r2SCAN gives sulfur replacing selenium in Pb3Zr5Se (space group P6_3/mcm) (1 in 4) a lattice constant a of 8.696 Å, a lattice constant c of 6.108 Å, a mean distance from the doped site to its 8 nearest neighbours of 2.749 Å and a change in volume per atom of -0.585 %. r2SCAN predicts that RuWGe2 (space group Fm-3m) has a lattice constant a of 6.133 Å. r2SCAN gives In4Sr3Ge2 (space group C2/m) a lattice constant a of 12.21 Å, a lattice constant b of 4.650 Å, a lattice constant c of 9.448 Å, a density of 5.606 g/cm³, a mean distance to the nearest neighbour of 2.943 Å and a β of the conventional cell of 106.7 °. r2SCAN predicts that In substituting for Au (site 3 of 4) in Au4Ga3Sb3 (space group P3m1) (1 in 12) has a lattice constant a of 4.443 Å, a lattice constant c of 13.16 Å, a mean distance from the doped site to its 8 nearest neighbours of 2.935 Å and a change in volume per atom of 1.745 %. r2SCAN gives Ga2CuRu (space group P4/mmm) a lattice constant a of 3.114 Å, a lattice constant c of 5.540 Å, a density of 9.399 g/cm³, a mean distance to the nearest neighbour of 2.599 Å and a shortest distance between two atoms of 2.596 Å. r2SCAN predicts that ordered Zr0.5Hf0.5O2 (space group I4_1/a) has a lattice constant a of 5.066 Å, a lattice constant c of 10.40 Å, a density of 8.302 g/cm³ and a mean distance to the nearest neighbour of 2.052 Å. r2SCAN gives indium replacing zinc (next to 4 Te) in ordered ZnS0.2Te0.8 (space group Cm) (1 in 25) a lattice constant a of 7.325 Å, a lattice constant b of 21.30 Å, a lattice constant c of 4.251 Å, a mean distance from the doped site to its 4 nearest neighbours of 2.847 Å and a change in volume per atom of 1.623 %. r2SCAN predicts that chromium replacing germanium (site 1 of 3) in IrGe4 (space group P3_121) (1 in 24) has a lattice constant a of 6.219 Å, a lattice constant c of 7.801 Å, a mean distance from the doped site to its 9 nearest neighbours of 2.759 Å and a change in volume per atom of -0.322 %. r2SCAN predicts that Nb substituting for Ti (site 1 of 2) in Ti3Pt3GeSi2 (space group Imm2) (1 in 12) has a lattice constant a of 4.174 Å, a lattice constant b of 12.52 Å, a lattice constant c of 5.901 Å, a mean distance from the doped site to its 4 nearest neighbours of 2.574 Å and a change in volume per atom of 0.441 %. r²SCAN+rVV10 predicts that tantalum replacing bismuth in rhombohedral Bi2Se3 (space group R-3m) (1 in 14) has a lattice constant a of 4.148 Å, a lattice constant c of 28.94 Å, a mean distance from the doped site to its 6 nearest neighbours of 2.643 Å and a change in volume per atom of -1.351 %. r2SCAN predicts that L10 IrV (space group P4/mmm) has a lattice constant a of 2.737 Å and a lattice constant c of 3.642 Å. Measurements on IrV (P4/mmm) find a = 2.74, c = 3.68 Å (tetragonally distorted CsCl type). r2SCAN gives stannite ZnCu2GeSe4 (space group I-42m) a lattice constant a of 5.579 Å and a lattice constant c of 11.19 Å. Experiment gives it a = 5.606 Å (reported as stannite, Cu/Zn disorder likely, X-ray diffraction).